Simulation summary

With HSE06, we obtain for the (1 0 0) face of C4 Mo1 Ta4 (space group No. 87) (film thickness 6.9 Å) a density of states within about 0.2 eV of the Fermi level of 0.376 states/eV per atom. With SOGGA, we obtain for Cu3 Pd7 (space group No. 12) a density of states within about 0.4 eV of the Fermi level of 1.083 states/eV per atom. Calculations on S substituting for O (next to 1 W) in WO3 (space group P63/mcm) (1 in 18) with optB86b-vdW (remark: doubtful: it includes the strain energy of another functional's geometry) yield a substitution energy of 3.13 eV. With mBEEF, we obtain for substitutional Nb on the Si site in dimagnesium silicate (Mg2SiO4) (space group No. 164) (site fraction 1/6) a net spin moment of the cell of 0.999 μB and a largest spin moment on one atom of 0.792 μB. Calculations on Sc1 Te1 Zr1 (space group No. 129) with PBEsol yield a volume of 22.0 Å³ per atom. Calculations on the (11-20) face of Bi1 Cu1 Sr1 (space group No. 194) (film thickness 9.2 Å) with HSE06 yield an ionization potential of 3.90 eV. With HSE06, we obtain for the (110) surface of WRuGe2 (space group Fm-3m) (8.6 Å film) (remark: doubtful: it includes the strain energy of another functional's geometry) a surface energy of 1.12 J/m². With PBEsol, we obtain for Au substituting for Ga (2-fold site) in FeGa3 (space group P42/mnm) (8.33% Au) (remark: doubtful: the moment doesn't fit the electron count, so bands are partly filled on this k-mesh) a calculated gap between filled and empty levels of 0.000 eV.